Calculated properties

According to HSE06 with spin–orbit coupling, hole transport in monazite-type thorium silicate has a Seebeck coefficient at 900 K and a carrier concentration of 1e+18 cm⁻³ of 784 μV/K, a Seebeck coefficient at 900 K and a carrier concentration of 1e+19 cm⁻³ of 586 μV/K, a Seebeck coefficient at 900 K and a carrier concentration of 1e+20 cm⁻³ of 389 μV/K and a Seebeck coefficient at 900 K and a carrier concentration of 1e+21 cm⁻³ of 199 μV/K.
At the HSE06 with spin–orbit coupling level, electrons in Tl3TaS4 (space group I-43m) shows a Seebeck coefficient at 900 K and a carrier concentration of 1e+18 cm⁻³ of -665 μV/K, a Seebeck coefficient at 900 K and a carrier concentration of 1e+19 cm⁻³ of -467 μV/K, a Seebeck coefficient at 900 K and a carrier concentration of 1e+20 cm⁻³ of -277 μV/K and a Seebeck coefficient at 900 K and a carrier concentration of 1e+21 cm⁻³ of -129 μV/K.
According to r2SCAN with spin–orbit coupling, conduction electrons in Mg2ZnSeS2 (space group Cmc21, #36) has a Seebeck coefficient at 900 K and a carrier concentration of 1e+18 cm⁻³ of -454 μV/K, a Seebeck coefficient at 900 K and a carrier concentration of 1e+19 cm⁻³ of -260 μV/K and a Seebeck coefficient at 900 K and a carrier concentration of 1e+20 cm⁻³ of -100 μV/K.
At the HSE06 with spin–orbit coupling level, hole transport in AgCu2NbSe4 (space group P-42m, #111) shows a Seebeck coefficient at 900 K and a carrier concentration of 1e+18 cm⁻³ of 691 μV/K, a Seebeck coefficient at 900 K and a carrier concentration of 1e+19 cm⁻³ of 493 μV/K, a Seebeck coefficient at 900 K and a carrier concentration of 1e+20 cm⁻³ of 299 μV/K and a Seebeck coefficient at 900 K and a carrier concentration of 1e+21 cm⁻³ of 129 μV/K.